Calculated properties

DFT-r2SCAN predicts that tetragonal Ru₅MoSc₂B₂ [P4/mbm] has a n(Sc 3d) per atom summed over filled states of 1.8, an occupied Sc 3d band center relative to the Fermi level of -2.17 eV, a n(Mo 4d) per atom summed over filled states of 5.0, an occupied Mo 4d band center relative to the Fermi level of -3.22 eV, a n(Ru 4d) per atom summed over filled states of 7.3 and an occupied Ru 4d band center relative to the Fermi level of -2.60 eV.
DFT-r2SCAN predicts that Ru5AlGe4 [P4/mmm] has a n(Ru 4d) per atom summed over filled states of 7.6, an occupied Ru 4d band center relative to the Fermi level of -2.67 eV, a n(Al 3p) per atom summed over filled states of 2.0, an occupied Al 3p band center relative to the Fermi level of -4.17 eV, a n(Ge 4s) per atom summed over filled states of 1.3 and an occupied Ge 4s band center relative to the Fermi level of -9.88 eV.
DFT-r2SCAN gives LaMgCo2Ge2 [P4mm] a n(Ge 4s) per atom summed over filled states of 1.4, an occupied Ge 4s band center relative to the Fermi level of -9.08 eV, a n(Ge 4p) per atom summed over filled states of 3.3 and an occupied Ge 4p band center relative to the Fermi level of -3.21 eV.
DFT-r2SCAN gives tetragonal Pr₅GeSi₂ [I4/mcm] a n(Si 3p) per atom summed over filled states of 2.9 and an occupied Si 3p band center relative to the Fermi level of -2.22 eV.
DFT-r2SCAN gives rhombohedral HgPb₄F₁₀ [R3̄m] a n(F 2p) per atom summed over filled states of 5.6 and an occupied F 2p band center relative to the valence band maximum of -2.57 eV.
r2SCAN+U predicts that monoclinic MoCrSr₂O₆ [P2₁/c] has a n(Cr 3d) per atom summed over filled states of 4.1, an occupied Cr 3d band center relative to the valence band maximum of -3.11 eV, a n(Mo 4d) per atom summed over filled states of 3.6, an occupied Mo 4d band center relative to the valence band maximum of -5.18 eV, a n(O 2p) per atom summed over filled states of 5.1 and an occupied O 2p band center relative to the valence band maximum of -3.95 eV.
DFT-r2SCAN gives hexagonal Pt₃Ba₇ [P6₃mc] a n(Ba 5p) per atom summed over filled states of 6.0, an occupied Ba 5p band center relative to the Fermi level of -14.27 eV, a n(Pt 5d) per atom summed over filled states of 9.5 and an occupied Pt 5d band center relative to the Fermi level of -2.79 eV.
DFT-r2SCAN predicts that MgZr5 [Cmmm] has a n(Zr 4d) per atom summed over filled states of 3.2 and an occupied Zr 4d band center relative to the Fermi level of -1.32 eV.
r2SCAN+rVV10 gives trigonal TaUKS₆ [P312] a n(S 3p) per atom summed over filled states of 4.4 and an occupied S 3p band center relative to the valence band maximum of -1.93 eV.
DFT-r2SCAN gives Y8Cu2S [C2/m] a n(Y 4d) per atom summed over filled states of 2.1, an occupied Y 4d band center relative to the Fermi level of -1.30 eV, a n(Cu 3d) per atom summed over filled states of 9.7, an occupied Cu 3d band center relative to the Fermi level of -3.34 eV, a n(S 3p) per atom summed over filled states of 4.6 and an occupied S 3p band center relative to the Fermi level of -5.08 eV.
DFT-r2SCAN predicts that Heusler SnMnPd₂ has a n(Pd 4d) per atom summed over filled states of 9.4, an occupied Pd 4d band center relative to the Fermi level of -3.50 eV, a n(Mn 3d) per atom summed over filled states of 5.4, an occupied Mn 3d band center relative to the Fermi level of -3.46 eV, a n(Sn 5s) per atom summed over filled states of 1.4 and an occupied Sn 5s band center relative to the Fermi level of -8.40 eV.
DFT-r2SCAN gives monoclinic InCuAg₂F₆ [P2₁/c] a n(In 5p) per atom summed over filled states of 0.6, an occupied In 5p band center relative to the Fermi level of -7.19 eV, a n(F 2p) per atom summed over filled states of 5.6 and an occupied F 2p band center relative to the Fermi level of -6.31 eV.
DFT-r2SCAN gives orthorhombic OsScGe₂ [Pbam] a n(Sc 3d) per atom summed over filled states of 1.9, an occupied Sc 3d band center relative to the Fermi level of -2.47 eV, a n(Os 5d) per atom summed over filled states of 7.2, an occupied Os 5d band center relative to the Fermi level of -3.00 eV, a n(Ge 4s) per atom summed over filled states of 1.4 and an occupied Ge 4s band center relative to the Fermi level of -9.30 eV.
r2SCAN+rVV10 predicts that RbAg3GeS4 [P21/m] has a n(Rb 4p) per atom summed over filled states of 6.0, an occupied Rb 4p band center relative to the valence band maximum of -10.99 eV, a n(Ag 4d) per atom summed over filled states of 9.8, an occupied Ag 4d band center relative to the valence band maximum of -3.61 eV, a n(Ge 4s) per atom summed over filled states of 1.2 and an occupied Ge 4s band center relative to the valence band maximum of -10.40 eV.
r2SCAN+U predicts that orthorhombic TiCr₄La₄BaO₁₅ [Cmmm] has a n(Cr 3d) per atom summed over filled states of 4.1, an occupied Cr 3d band center relative to the valence band maximum of -2.49 eV, a n(Ti 3d) per atom summed over filled states of 1.9, an occupied Ti 3d band center relative to the valence band maximum of -4.49 eV, a n(O 2p) per atom summed over filled states of 5.0 and an occupied O 2p band center relative to the valence band maximum of -3.42 eV.
DFT-r2SCAN predicts that tetragonal Pt₅HfSb [P4/mmm] has a n(Sb 5p) per atom summed over filled states of 3.3 and an occupied Sb 5p band center relative to the Fermi level of -5.01 eV.